Simulation summary

formula  symmetry  functional  r2SCAN molecular adsorption energy of H2O [eV]
Hf11Au6N6 (001) surface  Pmmn  r²SCAN  -0.38
Ta5Zn (001) surface  P21/m  r²SCAN  -0.39